Simulation summary

| Compound | Case | Method | Remark | Core-level Ir 4f7/2 binding energy (from the Fermi level, calibrated to one measured line) [eV] | Core-level Ir 4f7/2 binding-energy shift (relative to the substrate's own line) [eV] |
|---|---|---|---|---|---|
| bare Ir(111) slab | surface Ir atom (bonded to 9 Ir, and to Cl and Zr of the adsorbate; 0.1 Å above the adsorbate-free surface's top heavy atom) beside intact adsorbed ZrCl4, adsorbate coverage of 0.98 per nm² | PBEsol ΔSCF on r²SCAN+rVV10 geometries | its lab check passed, but had no case like this | 60.54 | -0.27 |